First-principles data

Task: estimate the PBEsol+DMFT result for Zr2Co2Li (Immm).
Answer: largest lasting magnetic moment of any d shell in the paramagnetic regime 0.136 Bohr magnetons, largest instantaneous d-shell moment m_inst 1.430 Bohr magnetons and quasiparticle mass enhancement 1/Z 1.189

Q: What does PBEsol+DMFT give for Pt2Cu2Mn (No. 166) (lattice fixed to that of Pt2Cu2Al)?
A: The largest lasting magnetic moment of any d shell in the paramagnetic regime is 3.644 Bohr magnetons and the largest instantaneous d-shell moment m_inst is 3.781 Bohr magnetons.

Task: estimate the PBEsol+DMFT result for TiRuCoCu (No. 47).
Answer: largest lasting magnetic moment of any d shell in the paramagnetic regime 0.674 Bohr magnetons, largest instantaneous d-shell moment m_inst 1.595 Bohr magnetons and quasiparticle mass enhancement 1/Z 1.776

Q: What does PBEsol+DMFT give for MnFe3Si4 (R3) (+1.6% biaxial strain in the (0001) plane, other dimensions held)?
A: The largest lasting magnetic moment of any d shell in the paramagnetic regime is 0.628 Bohr magnetons, the largest instantaneous d-shell moment m_inst is 1.927 Bohr magnetons and the quasiparticle mass enhancement 1/Z is 1.567.